elpasolite YNaCs2Br6 in Fm-3m ((001) biaxial strain, ε = +1.6%) was studied in rSCAN, where its strain energy equals 2.028 meV per atom and its average in-plane stress (σxx + σyy)/2 (tensile > 0) equals 0.588 GPa.
Within DD-RSH-CAM, C5H5I3GaN in P21/c is found to have a calculated direct band gap of 5.390 eV.
CoRuSc4 in P4/mmm ((001) biaxial strain, ε = +0.5%) was studied in DFT-PBEsol, where its magnetization M equals 0.10 Bohr magnetons per atom.
Zn4Lu in I4/mmm was studied in DFT-r2SCAN, where its Debye temperature (elastic) equals 239.5 K.